Simulation summary

ordered Ge0.5Si2.5N4 (Pm); rev-vdW-DF2 (remark: doubtful: it includes the strain energy of another functional's geometry); formation enthalpy -1.02 eV/atom